Calculated properties

LAK on r2SCAN geometries gives a Zn atom (bonded to 4 O at 1.93 to 2.14 Å) in a-GaZnO (Ga:Zn = 1:2) (defect-free, melt-quenched sample 3) (remark: such values missed their lab check; a learned potential made the glass) a ⁶⁷Zn quadrupole coupling constant (C_Q) of 18.6 MHz. LAK on r2SCAN geometries gives a Zn atom (bonded to 4 O; 3.96 Å from the defect) at interstitial H (charge -1; as a hydroxyl; nearest metals Zn at 2.4 Å, Zn at 2.9 Å, In at 2.9 Å, Zn at 2.9 Å and In at 3.0 Å) in amorphous In-Zn oxide (In:Zn = 1:3) (remark: such values missed their lab check; a learned potential made the glass; it may ionize in a larger cell; metals trap two of the electrons, and in HSE06 such forms are almost never as stable as charge +1; includes a lasting rearrangement of the glass; the sign means little, as η is near 1) a ⁶⁷Zn quadrupole coupling constant (C_Q) of -17.1 MHz. HSE06 on r2SCAN geometries predicts that a Zn atom (bonded to 4 O; 3.71 Å from the defect) at interstitial H (charge +1; as a hydroxyl; nearest metals Zn at 2.4 Å, Zn at 2.4 Å, Zn at 2.5 Å, Zn at 2.6 Å and In at 2.8 Å) in amorphous In-Zn oxide (In:Zn = 1:2) (remark: such values missed their lab check; a learned potential made the glass) has a ⁶⁷Zn quadrupole coupling constant (C_Q) of -17.6 MHz. LAK on r2SCAN geometries predicts that a Zn atom (bonded to 4 O; 3.99 Å from the defect) at an O vacancy (charge 0; the missing O was bonded to 3 Zn; nearest metals Zn at 1.6 Å, Zn at 1.7 Å, Zn at 2.1 Å, Zn at 3.0 Å and Zn at 3.0 Å) in In-Ga-Zn oxide (amorphous, 1:1:4 metal atomic ratio) (remark: such values missed their lab check; a learned potential made the glass) has a ⁶⁷Zn quadrupole coupling constant (C_Q) of -19.3 MHz. HSE06 on r2SCAN geometries predicts that a Zn atom (bonded to 4 O; 3.68 Å from the defect) at an O vacancy (charge 0; the missing O was bonded to 2 In, 1 Ga and 1 Zn; nearest metals In at 1.7 Å, Zn at 1.9 Å, Ga at 2.1 Å, In at 2.7 Å and Zn at 3.7 Å) in amorphous In-Ga-Zn oxide (In:Ga:Zn = 2:1:3) (remark: such values missed their lab check; a learned potential made the glass) has a ⁶⁷Zn quadrupole coupling constant (C_Q) of 24.4 MHz. LAK on r2SCAN geometries predicts that a Zn atom (bonded to 4 O; 3.22 Å from the defect) at an O vacancy with one H 2.6 Å away (charge +1; as H on metal; the missing O was bonded to 1 In and 3 Zn; the metals nearest to the vacant site are Zn at 2.4 Å, Zn at 2.6 Å, Zn at 2.7 Å, In at 2.9 Å and Zn at 3.1 Å) in a-InZnO (In:Zn = 1:5) (remark: such values missed their lab check; a learned potential made the glass; includes a lasting rearrangement of the glass) has a ⁶⁷Zn quadrupole coupling constant (C_Q) of -11.8 MHz. r2SCAN with semicore states gives a Zn atom (bonded to 4 O at 1.90 to 2.08 Å) in In-Ga-Zn oxide (amorphous, 1:3:6 metal atomic ratio) (defect-free, melt-quenched sample 5) (remark: such values missed their lab check; a learned potential made the glass) a ⁶⁷Zn quadrupole coupling constant (C_Q) of -23.3 MHz. HSE06 on r2SCAN geometries predicts that a Zn atom (bonded to 4 O; 3.16 Å from the defect) at an O vacancy holding one H (charge +1; as H on metal; the missing O was bonded to 1 Ga and 3 Zn; nearest metals Zn at 1.8 Å, Zn at 1.8 Å, Zn at 2.2 Å, Ga at 2.7 Å and Zn at 3.3 Å) in In-Ga-Zn oxide (amorphous, 1:1:2 metal atomic ratio) (remark: such values missed their lab check; a learned potential made the glass) has a ⁶⁷Zn quadrupole coupling constant (C_Q) of 21.7 MHz. r2SCAN with semicore states gives a Zn atom (bonded to 4 O at 1.94 to 2.05 Å) (the higher in coupling of 2 such) in In-Ga-Zn oxide (amorphous, 2:1:2 metal atomic ratio) (defect-free, melt-quenched sample 5) (remark: such values missed their lab check; a learned potential made the glass) a ⁶⁷Zn quadrupole coupling constant (C_Q) of 26.2 MHz. r2SCAN with semicore states gives a Zn atom (bonded to 4 O at 1.98 to 2.13 Å) in a-GaZnO (Ga:Zn = 2:1) (defect-free, melt-quenched sample 4) (remark: such values missed their lab check; a learned potential made the glass) a ⁶⁷Zn quadrupole coupling constant (C_Q) of -23.2 MHz. LAK on r2SCAN geometries gives a Zn atom (bonded to 4 O at 1.92 to 2.08 Å) in amorphous In-Ga-Zn oxide (In:Ga:Zn = 1:4:1) (defect-free, quenched sample 6) (remark: such values missed their lab check; a learned potential made the glass) a ⁶⁷Zn quadrupole coupling constant (C_Q) of -23.5 MHz. r²SCAN gives a Zn atom (bonded to 4 O; 2.82 Å from the defect) at an O vacancy holding one H (charge -1; as H on metal; the missing O was bonded to 3 In; nearest metals In at 2.1 Å, In at 2.2 Å, In at 2.3 Å, Zn at 3.1 Å and Zn at 3.2 Å) in a-InZnO (In:Zn = 1:1) (remark: such values missed their lab check; a learned potential made the glass; it may ionize in a larger cell; metals trap two of the electrons, and in HSE06 such forms are almost never as stable as charge +1) a ⁶⁷Zn quadrupole coupling constant (C_Q) of 21.7 MHz and a η_Q of 0.73. r²SCAN predicts that a Zn atom (bonded to 4 O; 3.92 Å from the defect) at an O vacancy holding two H (charge 0; as two H on metals; the missing O was bonded to 2 Ga and 1 Zn; nearest metals Ga at 1.7 Å, Ga at 2.9 Å, Ga at 3.1 Å, Zn at 3.6 Å and Ga at 3.7 Å) in a-GaZnO (Ga:Zn = 1:1) (remark: such values missed their lab check; a learned potential made the glass; includes a lasting rearrangement of the glass) has a ⁶⁷Zn quadrupole coupling constant (C_Q) of 12.2 MHz and a η_Q of 0.65. LAK on r2SCAN geometries predicts that a Zn atom (neighbours O at 1.90, 1.96, 1.98 and 1.98 Å; nearest metal In at 3.06 Å; 2.43 Å from the defect) at interstitial H (charge +1; as a hydroxyl; nearest metals Zn at 2.4 Å, Zn at 2.4 Å, In at 2.6 Å, Ga at 2.7 Å and In at 2.9 Å) in In-Ga-Zn oxide (amorphous, 5:1:6 metal atomic ratio) (remark: such values missed their lab check; a learned potential made the glass) has a ⁶⁷Zn quadrupole coupling constant (C_Q) of 10.5 MHz and a η_Q of 0.45. r2SCAN with semicore states gives a Zn atom (bonded to 5 O at 2.00 to 2.20 Å) in a-InZnO (In:Zn = 2:1) (defect-free, melt-quenched sample 7) (remark: such values missed their lab check; a learned potential made the glass) a ⁶⁷Zn quadrupole coupling constant (C_Q) of -13.0 MHz. r2SCAN with semicore states predicts that a Zn atom (bonded to 4 O at 1.90 to 2.12 Å) in amorphous Ga-Zn oxide (Ga:Zn = 1:5) (defect-free, quenched sample 5) (remark: such values missed their lab check; a learned potential made the glass) has a ⁶⁷Zn quadrupole coupling constant (C_Q) of 23.9 MHz.